Computed values

Within rev-vdW-DF2//r2SCAN+rVV10, the reaction H* + H* → H2(g) (recombinative desorption) at the two atoms of one dimer (Si-H and Si-H) on H-covered 3C-SiC(001)-2×1 (1.52 nm² cell) (remark: not checked against measurements; other bonds change too) is found to have an energy of reaction to the separated products of 2.83 eV, a reaction energy with products still adsorbed of 2.80 eV and an energy required to desorb the gaseous product of 0.03 eV.
the reaction HCOOH* → COOH* + H* on Ru(10-15) precovered with 8.9 O per nm² (1.35 nm² cell) was studied in r2SCAN+rVV10//rev-vdW-DF2 (remark: not checked against measurements; the search may have missed a lower arrangement of the layer), where its ΔE_rxn (species adsorbed separately) equals 0.26 eV.
The reaction Y-O + H2 → Y-H + H-O of one molecule with one Y-O bond in Y2O3 (amorphous) (2 typical bonds, averaged) was studied in r2SCAN+rVV10 (remark: this method missed its lab check on reaction energies; a learned potential made the glass; the search is unsure in glasses with a metal; many such bonds gave no path; at some sites the attacked bond doesn't fully break), where its ΔE_rxn (vs. free molecule + empty glass, negative = favourable) equals 0.92 eV.
The reaction SnH2* → SnH* + H* (decomposition of an adsorbed fragment; the group's H moves to a surface Ge atom that is bonded to its site) bridging neighbouring atoms of two dimers in one row (Ge and Ge) on otherwise clean Ge(001)-2×1 (2.56 nm² cell) was studied in r2SCAN+rVV10 (remark: not checked against measurements; a state with two lone dangling bonds may have a lower, spin-polarized form; the surface rearranged as it relaxed), where its energy change of the reaction equals -0.85 eV.